HISS gives the carbon-hydrogen pair (C_O–Hᵢ) in alpha-quartz SiO₂ (No. 154) (total magnetization (μB): 0 for q = +1, 1 for q = 0) a configuration-coordinate difference ΔQ between the q = +1 and q = 0 equilibrium geometries of 1.79 amu^½ Å and a maximum atomic displacement between charge states +1 and 0 of 0.15 Å. hybrid DFT (HSE06) gives a cadmium-for-aluminum substitution in sapphire (Al₂O₃) (total magnetization (μB): 2 for q = +1, 1 for q = 0) a configuration-coordinate difference ΔQ between the q = +1 and q = 0 equilibrium geometries of 1.27 amu^½ Å and a maximum atomic displacement between charge states +1 and 0 of 0.08 Å. DD-r2SCAN predicts that an interstitial yttrium atom in diamond cubic Si (total magnetization (μB): 1 for q = +2, 2 for q = +1) (remark: the spin is unsure) has a configuration-coordinate difference ΔQ between the q = +2 and q = +1 equilibrium geometries of 0.92 amu^½ Å and a maximum atomic displacement between charge states +2 and +1 of 0.06 Å. DFT (r2SCAN) predicts that an antimony-for-nitrogen substitution in alpha-GaN (total magnetization (μB): 1 for q = +3, 2 for q = +2) (remark: the spin is unsure; one charge would lose its carrier to a band) has a configuration-coordinate difference ΔQ between the q = +3 and q = +2 equilibrium geometries of 6.70 amu^½ Å and a maximum atomic displacement between charge states +3 and +2 of 0.56 Å. hybrid DFT (HSE06) predicts that O on C's site in 4H-SiC (P63mc) (on the hexagonal site of C, net spin 0 μB at charge +2 and 1 μB at charge +1) has a configuration-coordinate difference ΔQ between the q = +2 and q = +1 equilibrium geometries of 2.27 amu^½ Å and a maximum atomic displacement between charge states +2 and +1 of 0.44 Å. HISS predicts that nitrogen on the silicon site in β-Si₃N₄ (total magnetic moment 0 μB for q = -3 and 1 μB for q = -4, metastable configuration at q = -3) (remark: one charge is never the lowest (negative U); the same atoms are lower as another defect; an unsure charge correction) has a configuration-coordinate difference ΔQ between the q = -3 and q = -4 equilibrium geometries of 4.09 amu^½ Å and a maximum atomic displacement between charge states -3 and -4 of 0.70 Å. DFT (r2SCAN) gives a hafnium vacancy in ferroelectric orthorhombic HfO₂ (total magnetization (μB): 0 for q = 0, 1 for q = -1) (remark: the same atoms are lower as another defect) a configuration-coordinate difference ΔQ between the q = 0 and q = -1 equilibrium geometries of 6.47 amu^½ Å and a maximum atomic displacement between charge states 0 and -1 of 1.08 Å. hybrid DFT (HSE06) predicts that O interstitial near the SiO₂/Si₃N₄ interface (1.9 Å inside a-SiO₂ from interface 1, Si coordination number 2 (q = +2) and 2 (q = -2)) (remark: one site in one model; includes a wider rearrangement of the stack; the defect moves or rebonds away from this site; this method missed its lab check; includes rebonding) has a configuration-coordinate difference ΔQ between the 0 and -2 charge states of 21.3 amu^½ Å. DD-r2SCAN predicts that Tc on Ga's site in beta-Ga2O3 (C2/m) (on the Ga site with 6 O neighbours at a mean 2.00 Å, net spin 3 μB at charge +1 and 2 μB at charge 0) has a configuration-coordinate difference ΔQ between the q = +1 and q = 0 equilibrium geometries of 1.34 amu^½ Å and a maximum atomic displacement between charge states +1 and 0 of 0.10 Å. DD-r2SCAN gives an antimony-for-gallium substitution in InGaZnO₄ (No. 10) (no cation disorder, net spin moment per supercell 0 μB in charge state +2 and 1 μB in charge state +1) (remark: one charge is never the lowest (negative U)) a configuration-coordinate difference ΔQ between the q = +2 and q = +1 equilibrium geometries of 3.61 amu^½ Å and a maximum atomic displacement between charge states +2 and +1 of 0.22 Å. hybrid DFT (HSE06) gives interstitial O near the interface of amorphous SiO2 on amorphous InGaZnO4 (3.2 Å into the amorphous InGaZnO4 from interface 2, bonded to 2 In + 1 O at charge +1, bonded to 3 In + 1 Zn at charge -2) (remark: one site in one model; the glass itself may hold the carrier; includes a wider rearrangement of the stack; this method missed its lab check; includes rebonding) a configuration-coordinate difference ΔQ between the 0 and -2 charge states of 25.6 amu^½ Å. HISS gives a vacancy of Si in HfSiO4 (I41/amd) (net spin 3 μB at charge +1 and 2 μB at charge 0) (remark: the same atoms are lower as another defect; the spin is unsure) a configuration-coordinate difference ΔQ between the q = +1 and q = 0 equilibrium geometries of 3.52 amu^½ Å and a maximum atomic displacement between charge states +1 and 0 of 0.18 Å. HISS predicts that interstitial N in wurtzite ZnO (P63mc) (net spin 0 μB at charge +3 and 1 μB at charge +2) (remark: the same atoms are lower as another defect; one charge is never the lowest (negative U)) has a configuration-coordinate difference ΔQ between the q = +3 and q = +2 equilibrium geometries of 4.70 amu^½ Å and a maximum atomic displacement between charge states +3 and +2 of 0.32 Å. hybrid DFT (HSE06) predicts that nickel at a substitutional site in diamond-cubic Ge (total magnetization (μB): 2 for q = 0, 1 for q = -1) (remark: the spin is unsure) has a configuration-coordinate difference ΔQ between the q = 0 and q = -1 equilibrium geometries of 3.86 amu^½ Å and a maximum atomic displacement between charge states 0 and -1 of 0.22 Å. hybrid DFT (HSE06) predicts that P on O's site in MgO (Fm-3m) (net spin 0 μB at charge +5 and 1 μB at charge +4) (remark: it has rearranged away from the named sites; one charge is never the lowest (negative U); an unsure charge correction) has a configuration-coordinate difference ΔQ between the q = +5 and q = +4 equilibrium geometries of 6.51 amu^½ Å and a maximum atomic displacement between charge states +5 and +4 of 0.70 Å. hybrid DFT (HSE06) predicts that interstitial H near the interface of amorphous Al2O3 on amorphous SiO2 (0.3 Å into the amorphous SiO2 from interface 2, bonded to 1 O at charge +1, bonded to 1 Al at charge -1) (remark: one site in one model; this method missed its lab check; includes rebonding) has a configuration-coordinate difference ΔQ between the +1 and -1 charge states of 14.3 amu^½ Å.